Crystal	Space group	Functional	Bulk modulus B0 [GPa]
BiNiTe	Pmn21	DFT (PBEsol)	87
Cu2MnIn	Fm-3m	r2SCAN meta-GGA	111
ZrSn2O6	P-31m	r2SCAN+rVV10	206
Ba2Ru3O10	C2/m	r2SCAN meta-GGA	116